Calculated properties

## substitutional nitrogen impurity (N_O) in amorphous In-Ga-Zn-O of composition In:Ga:Zn = 2:3:1, in place of O that had bonds to Ga (1.86 Å), Zn (2.05 Å) and In (2.10 and 2.30 Å), n-type limit (E_F at CBM), ½N2 and ½O2 reservoirs
DFT-HSE06 results
remark: a learned potential made the glass; not checked against measurements, and a related check on crystals missed; a single hole may be bound too weakly; one site in one model
formation energy (charge 0): 5.02 eV

## interstitial F in amorphous InGaZnO4 of low density (4.75 g/cm³), at a site where it rests at charge -1 as a fluoride ion, with F bonded to In at 2.16 Å, In at 2.24 Å, Fermi level at the conduction band minimum, against ½F2
HSE06 (relaxed in HSE06) results
remark: a learned potential made the glass; not checked against measurements; one site in one model
formation energy (charge -1): -3.37 eV

## O-site Cl in amorphous In-Zn mixed oxide ([In]:[Zn] = 1:2), O site with Zn–O = 1.88 Å and In–O = 2.03, 2.05 Å before defect formation, E_F = E_CBM, chemical potentials from ½Cl2 and ½O2
HISS results
remark: a learned potential made the glass; not checked against measurements; one site in one model; includes a lasting rearrangement of the glass
formation energy (charge +1): 1.87 eV

## CH2C(O)CHC(CH2)O adsorbed on Ru(10-11)
RPBE//rev-vdW-DF2 results
remark: the same calculation in rev-vdW-DF2 missed its lab check
formation energy (against CH4(g), H2O(g) and H2(g)): 6.00 eV